Calculated properties

thermal ALD of Ru on Ru(101̄1) using Ru(dmpd)2 followed by O₃ and then H₂ (doses: 10 Pa for 2 s then 100 Pa for 10 s then 100 Pa for 10 s, with 5 s purges, dmpd: 2,4-dimethylpentadienyl) was studied in a mean-field microkinetic model on r2SCAN+rVV10//rev-vdW-DF2 (worse than guessing on published processes) (remark: this model missed its lab check; the model has no sink for the precursor's carbon, so any that stays limits growth; no sign that the precursor is stable; saturation is unsure, as dense layers rebuild the surface), where its upper temperature limit of the ALD window (scanned from 50 to 400 °C) equals 400 °C.

thermal ALD, film: TiN, starting surface: TiN(100), mixed N/Ti termination, pulse sequence: Ti(CH₃)Cl₃, N₂H₄ (doses: 10 Pa for 2 s then 100 Pa for 10 s, with 5 s purges) was studied in a mean-field microkinetic model on rev-vdW-DF2 (worse than guessing on published processes) (remark: this model missed its lab check; the model lacks some of a nitride's states, so a lack of growth may be false; growth from the precursor alone may be false; the model has no sink for the precursor's carbon, so any that stays limits growth; no sign that the precursor is stable; the precursor may go on decomposing, so the real window may end far lower; the film may be impure; by-products leave only because the model's crowding weakens their binding), where its upper temperature limit of the ALD window (scanned from 50 to 400 °C) equals 400 °C.